Calculated properties

We ran TASK on r2SCAN geometries on InGaZnO4 (R3m) with B on 25% of the Zn sites (3.1×10²¹ cm⁻³) (crystal with Ga and Zn in separate layers, periodic array of neutral dopants, at the undoped r2SCAN lattice, site symmetry m, no spin-orbit coupling) (remark: the same calculation in HSE06 missed its lab check; the host is distorted throughout the cell; another form is close in energy, and other methods may prefer it) and found that its optical effective mass along the c axis (undoped host, rigid bands, same electron concentration) is 1.07 mₑ and its optical effective mass for E ⊥ c (pure host, rigid bands, equal electron count) is 0.549 mₑ.

We ran HSE06 on r2SCAN geometries on ZnO (space group P6_3mc) doped with 8.8×10²⁰ cm⁻³ of Ge replacing 2.08% of the Zn atoms (neutral dopants in a periodic supercell, lattice constants fixed at the undoped r2SCAN values, 3m site symmetry, without SOC) (remark: this method missed its lab check) and found that its optical effective mass along the c axis (undoped host, rigid bands, same electron concentration) is 0.482 mₑ and its optical effective mass for E ⊥ c (pure host, rigid bands, equal electron count) is 0.501 mₑ.

When Si3Ge (P-4m2) with Tl on 3.12% of the Ge sites (3.8×10²⁰ cm⁻³) (ordered alloy, periodic array of neutral dopants, at the undoped r2SCAN lattice, no spin-orbit coupling) is calculated with LAK on r2SCAN geometries (remark: the same calculation in HSE06 missed its lab check), the c-axis optical mass m*_opt (undoped host, rigid bands, same hole concentration) is 0.338 mₑ and the rigid-band basal-plane (⊥ c) hole optical mass of the dopant-free host at the same carrier concentration is 0.341 mₑ.

We ran LAK on r2SCAN+rVV10 geometries on R3m γ-InSe with 6.25% Zn_In (Zn concentration 1.1×10²¹ cm⁻³) (bulk layered, fixed cell of the undoped crystal (r2SCAN+rVV10), periodic neutral dopants, lower-half site (along z) with 3 Se and 1 In nearest neighbors, 3m site, SOC excluded) (remark: the same calculation in HSE06 missed its lab check; another form is close in energy, and other methods may prefer it) and found that its c-axis optical mass m*_opt (undoped host, rigid bands, same hole concentration) is 0.335 mₑ and its rigid-band basal-plane (⊥ c) hole optical mass of the dopant-free host at the same carrier concentration is 1.39 mₑ.